β-Ga₂O₃(010) slab with a fluorinated surface holding 11.6 F per nm², reaction Ga(Me2amd)* + F* + H(Me2amd)(g) → Ga(Me2amd)2* + HF(g) (Me2amd = N,N'-dimethylacetamidinate) at a top Ga atom (originally bonded to 3 F and 2 O), simulation cell with a 1.37 nm² cross-section parallel to the surface by RPBE//r2SCAN+rVV10 (remark: not checked against measurements; a state may be metastable; the surface is metastable, as it has a lower form) -> reaction energy of the ligand's uptake 1.50 eV
bare (-111) surface of monoclinic HfO₂, reaction Hf(SCH3)2* + CH3SH(g) → Hf(SCH3)3* + H* (on O) at a top Hf atom (originally bonded to 6 O), simulation cell with a 1.31 nm² cross-section parallel to the surface by r2SCAN+rVV10 (remark: not checked against measurements; a state may be metastable) -> reaction energy of the ligand's uptake 0.21 eV
clean (0001) facet of α-Al₂O₃, reaction AlCl3* + CO(g) → AlCl3(CO)* at a top Al atom (originally bonded to 3 O), simulation cell with a 1.37 nm² cross-section parallel to the surface by rev-vdW-DF2//r2SCAN+rVV10 (remark: not checked against measurements; a state may be metastable) -> reaction energy of the ligand's uptake 2.00 eV
α-AlF₃(01-12) with an added AlF₃ monomer, reaction Al* + NMe3(g) → Al(NMe3)* at the added Al atom (originally bonded to 5 F), simulation cell with a 1.92 nm² cross-section parallel to the surface by rev-vdW-DF2//r2SCAN+rVV10 (remark: not checked against measurements; a state may be metastable) -> reaction energy of the ligand's uptake -1.24 eV
HfF₄(100) with a single HfF₄ unit added, reaction Hf* + F* + Sn(acac)2(g) → Hf(acac)* + SnF(acac)(g) at the added Hf atom (originally bonded to 6 F), simulation cell with a 1.52 nm² cross-section parallel to the surface by RPBE//r2SCAN+rVV10 (remark: not checked against measurements) -> reaction energy of the ligand's uptake -1.08 eV
β-ZrF4(100) with one added ZrF4 unit, reaction Zr(CH3)2* + F* + Al(CH3)3(g) → Zr(CH3)3* + AlF(CH3)2(g) at the added Zr atom (originally bonded to 6 F), 1.54 nm² cell by rev-vdW-DF2//r2SCAN+rVV10 (remark: not checked against measurements) -> reaction energy of the ligand's uptake 0.37 eV
(110) MgF₂, reaction MgBr* + F* + HBr(g) → MgBr2* + HF(g) at a top Mg atom (originally bonded to 5 F), simulation cell with a 1.58 nm² cross-section parallel to the surface by ωB97M-V//r2SCAN+rVV10 (remark: not checked against measurements; a state may be metastable) -> reaction energy of the ligand's uptake 0.26 eV
clean rutile SnO₂(110) surface, reaction Sn(HCOO)3* + HCOOH(g) → Sn(HCOO)4* + H* (on O) at a top Sn atom (originally bonded to 5 O), simulation cell with a 1.29 nm² cross-section parallel to the surface by ωB97M-V//r2SCAN+rVV10 (remark: not checked against measurements; a state may be metastable; sensitive to the slab's thickness; the last uptake includes an O atom's return to its site) -> reaction energy of the ligand's uptake 0.08 eV
fluorinated (10-10)-oriented wurtzite ZnO, fluorine areal density 11.9×10¹⁴ cm⁻², reaction ZnBr* + F* + HBr(g) → ZnBr2* + HF(g) at a top Zn atom (originally bonded to 4 F and 1 O), simulation cell with a 1.34 nm² cross-section parallel to the surface by HSE06-D3(BJ)//r2SCAN+rVV10 (remark: not checked against measurements; a state may be metastable; the surface is metastable, as it has a lower form) -> reaction energy of the ligand's uptake -0.70 eV
(01-12) InF₃, reaction In* + F* + SiCl4(g) → InCl* + SiFCl3(g) at a top In atom (originally bonded to 6 F), simulation cell with a 1.17 nm² cross-section parallel to the surface by HSE06-D3(BJ)//r2SCAN+rVV10 (remark: not checked against measurements) -> reaction energy of the ligand's uptake -0.88 eV
(110) ZnF₂, reaction ZnH* + F* + SiH4(g) → ZnH2* + SiH3F(g) at a top Zn atom (originally bonded to 5 F), simulation cell with a 1.65 nm² cross-section parallel to the surface by HSE06-D3(BJ)//r2SCAN+rVV10 (remark: not checked against measurements; a state may be metastable) -> reaction energy of the ligand's uptake 0.25 eV
(0001) LaF₃, reaction La* + F* + Si(CH3)3(OCH3)(g) → La(OCH3)* + SiF(CH3)3(g) at a top La atom (originally bonded to 9 F), simulation cell with a 1.33 nm² cross-section parallel to the surface by HSE06-D3(BJ)//r2SCAN+rVV10 (remark: not checked against measurements) -> reaction energy of the ligand's uptake -0.02 eV